Simulation summary

| compound | functional | remark | result |
|---|---|---|---|
| intergranular diffusion of Zr along the Σ5 (210)[001] symmetrical tilt boundary in fcc Al | DFT (r2SCAN) | this method missed its lab check | relative energy of substitutional Zr, referenced to the most stable Zr state there 0.00 eV; relative stability of the Zr_Al–V_Al pair (energy above the most stable Zr state there) 0.44 eV; ΔE of the Zr interstitial or interstitialcy vs. the most stable Zr configuration there 0.23 eV |
| migration of Zr atoms through the bulk copper lattice | DFT-PBEsol | the same calculation in r2SCAN missed its lab check | relative energy of substitutional Zr, referenced to the most stable Zr state there 0.00 eV; relative stability of the Zr_Cu–V_Cu pair (energy above the most stable Zr state there) 0.96 eV |
| migration of Zr atoms through the bulk iridium lattice | DFT-PBEsol | the same calculation in r2SCAN missed its lab check | relative energy of substitutional Zr, referenced to the most stable Zr state there 0.00 eV; relative stability of the Zr_Ir–V_Ir pair (energy above the most stable Zr state there) 1.74 eV |